Computed values

Compound; Space group; Theory; Remark; Mixing energy relative to TeO3 and SeO3 in the Pnma structure [meV per atom]
TeSeO6; P21/c; PBE+D3(BJ); doubtful: it includes the strain energy of another functional's geometry; -5.073